PBE run on M-yttrium tantalate, scandium at the yttrium position (Sc_Y), 1 in 4 finished: substitution energy = 1.03 eV